Q: What does MACE-MPA-0 (machine-learned potential) give for Pt2CdAl in P4/mmm?
A: The bulk modulus is 142 GPa.

Q: What does DFT-HSE06 give for LaPdAuZn in R3m?
A: The bulk modulus is 82 GPa.

Q: What does rVV10 give for LaBrI2 in Cmcm?
A: The bulk modulus is 22 GPa.

Task: estimate the MACE-MPA-0 (machine-learned potential) result for HgZn3S2Te2 in P3m1.
Answer: bulk modulus 41 GPa

Task: estimate the DFT-r2SCAN result for ZnSbO2I in P2_1/m (remark: doubtful: it relaxed to a cell whose proportions differ from the given one's by over 8%).
Answer: bulk modulus 25 GPa

Q: What does DFT-PBEsol give for Rh2PdSb in I4/mmm?
A: The bulk modulus is 217 GPa.

Task: estimate the DFT-PBEsol result for Hf2TaWC4 in I4/mmm.
Answer: bulk modulus 307 GPa

Q: What does DFT-HSE06 give for BaCaZn2In2 in P-3m1?
A: The bulk modulus is 38 GPa.